DFT-PBEsol run on AuLiSb (P42/mmc) (remark: doubtful: it includes the strain energy of another functional's geometry) finished: energy relative to the F-43m ordering = 73.82 meV atom⁻¹
DFT-r2SCAN run on LuPtBi (P4/nmm) (remark: doubtful: it includes the strain energy of another functional's geometry) finished: energy relative to the F-43m ordering = 266.9 meV atom⁻¹
r2SCAN+D3(BJ)-ATM run on BaHfO6SrZr (P42/mmc) finished: energy relative to the F-43m ordering = 0.278 meV atom⁻¹
SCAN run on AuGeSc (P42/mmc) (remark: doubtful: it includes the strain energy of another functional's geometry) finished: energy relative to the F-43m ordering = 397.0 meV atom⁻¹
PW91 run on CdPbPt (P-43m) (remark: doubtful: it includes the strain energy of another functional's geometry) finished: energy relative to the F-43m ordering = 35.28 meV atom⁻¹
AM05 run on BaSrZrTiO6 (P4/nmm) (remark: doubtful: it includes the strain energy of another functional's geometry) finished: energy relative to the F-43m ordering = -3.732 meV atom⁻¹
DFT-r2SCAN run on NbNiSi (P42/mmc) (remark: doubtful: it includes the strain energy of another functional's geometry) finished: energy relative to the F-43m ordering = 312.4 meV atom⁻¹
WC run on BaHfO6SnSr (P4/nmm) (remark: doubtful: it includes the strain energy of another functional's geometry) finished: energy relative to the F-43m ordering = 12.12 meV atom⁻¹
revPBE run on CuGaSi (P-43m) (remark: doubtful: it includes the strain energy of another functional's geometry) finished: energy relative to the F-43m ordering = -16.98 meV atom⁻¹
RPBE run on BaO6PbSnTi (P4/nmm) (remark: doubtful: it includes the strain energy of another functional's geometry) finished: energy relative to the F-43m ordering = 0.376 meV atom⁻¹